Ba7BiCu4Ir4O24 in Pc
functional: r2SCAN+U
bulk modulus: 117 GPa